We ran r2SCAN on W2S3Se (P3m1) and found that its calculated minimum direct energy gap is 1.506 eV.